Calculated properties

3C-SiC (F-43m) with Sb on 0.926% of the C sites (4.5×10²⁰ cm⁻³), periodic array of neutral dopants, at the undoped r2SCAN lattice, no spin-orbit coupling by r2SCAN (remark: not checked against measurements) → root-mean-square matrix element for electron scattering by dopants, multiplied by the cell volume, at wavevector transfer 1.44 Å⁻¹ and 0.00 eV from the band edge 140 eV Å³
MgCl₂(10-14), top Mg atom (originally bonded to 5 Cl) carrying 1 NH2 (the surface has 1 Cl fewer), 1.56 nm² surface cell by r²SCAN+rVV10 → Mg Bader charge 1.73 e, combined Bader charge of the ligands -0.82 e, Mg atom outward displacement -0.04 Å, minimum Mg-surface bond length 2.41 Å, number of remaining Mg–surface bonds 4
clean (110) facet of W, reaction C3H7Si* → C3H7* + Si* at a full inhibitor layer of trichloro(propyl)silane (bound by Si(nPr)Cl3 → SiC3H7* + 3 Cl*; 1.3 per nm²), 1.48 nm² supercell by transition-state theory on optB88-vdW//r²SCAN+rVV10 (remark: r2SCAN+rVV10 missed its lab check on layers' densities and losses; the products may lie far above their lowest places) → log10(k_rev/s⁻¹) at 250 °C 11.2
thermal ALD cycle Rh(acac)(CO)₂ / purge / HCOOH / purge for Rh on Rh(211), doses: 10 Pa for 2 s then 100 Pa for 10 s, with 5 s purges, acac: acetylacetonate by a mean-field microkinetic model on optB88-vdW//rev-vdW-DF2 (worse than guessing on published processes) (remark: this model missed its lab check; every site acts as a step edge in the model; the precursor already loosens a ligand as it lands; the model has no sink for the precursor's carbon, so any that stays limits growth; self-limited growth, with solid C favoured) → net Rh loading per cycle at T = 200 °C 2.7 atoms/nm², net Rh loading per cycle at T = 300 °C 3.7 atoms/nm²
gaseous TeMeI by PBE0-D3(BJ) → dipole moment 1.97 D, HOMO energy level -6.08 eV, computed ΔE_HOMO-LUMO 3.58 eV, zero-point correction 97.5 kJ mol⁻¹, S°(298 K) 333 J/(mol K), harmonic wavenumber of the strongest infrared band 838 cm-1
MoO₂* on Si-terminated t-MoSi₂(112) by r²SCAN+rVV10//rev-vdW-DF2 (remark: the same calculation in rev-vdW-DF2 missed its lab check) → adsorption energy ΔE_ads (exothermic negative) -6.49 eV, formation energy relative to Mo(s), H₂O(g) and H₂(g) -2.05 eV
cubic SrTiO3 (Pm-3m), Mg on Ti's site by r²SCAN with HSE06 band edges (remark: a further charge may be stable) → maximum stable charge state 0.00 e, lowest stable charge state q -2 e
[Ga(CH₃N₅)(OH)₂(H₂O)₃]⁺(aq), octahedral, singlet, ligand bound by 1 ring N, protonated at ring N; ligand, in any protonation state: 5-aminotetrazolate by B3LYP-D4/C-PCM with 12 explicit outer waters → average Ga–N(ring) bond length 2.077 Å, average Ga–O(hydroxide) bond length 1.919 Å, average Ga–O distance to the coordinated water molecules 2.093 Å, number of solute–H···OH₂ hydrogen bonds to the outer waters 7, number of hydrogen bonds accepted from outer-sphere water molecules 4
interstitial H in amorphous In-Ga-Zn oxide (In:Ga:Zn = 1:3:2), 168-atom sample no. 4 by HSE06 (remark: a learned potential made the glass; not checked against measurements; the RPA puts such levels lower in energy) → E_c − E(+1/-1) between the ground-state sites of the two charge states (q = -1: hydride only) -0.61 eV, E_c − E(+1/-1), lowest-energy site for each charge state -0.22 eV
amorphous In-Zn oxide (In:Zn = 1:2), In atom (neighbours O at 2.09, 2.09, 2.10 and 2.19 Å; nearest metal Zn at 2.99 Å; 2.03 Å from the defect) with the most spin in its sphere at an O vacancy (charge +1; the missing O was bonded to 2 In and 2 Zn; nearest metals In at 2.0 Å, Zn at 2.1 Å, In at 2.2 Å, Zn at 2.9 Å and Zn at 3.5 Å) by LAK on r²SCAN geometries (remark: a learned potential made the glass; it may ionize in a larger cell; this form is never the stable one in HSE06) → s-projected atomic spin population (PAW sphere) 0.041 electrons, p-electron spin moment of the atom within its PAW sphere 0.043 electrons, d spin density integrated over the atom's PAW sphere 0.010 electrons
thermal ALD of Mo on Mo(110) from Mo(PhMe)2, then O2, then H2, doses: 10 Pa for 2 s then 100 Pa for 10 s then 100 Pa for 10 s, with 5 s purges by a mean-field microkinetic model on rev-vdW-DF2 (worse than guessing on published processes) (remark: this model missed its lab check; depends on steps whose barriers are unknown; the model has no sink for the precursor's carbon, so any that stays limits growth; saturation is unsure, as dense layers rebuild the surface; rests on which adsorbates are assumed to crowd each other; the precursor may go on decomposing, so the real window may end far lower; the film may be impure) → lower bound of the atomic layer deposition temperature window, scanned over 50–400 °C 350 °C
F at the Σ5 (310)[001] symmetric tilt grain boundary in fcc Cu, one solute atom per 0.81 nm² by PBEsol (remark: only its sign in r2SCAN was checked against measurements) → Rice-Wang ΔW_sep per solute, most favorable free-surface site on either side of the fracture (< 0 embrittling) -1.81 eV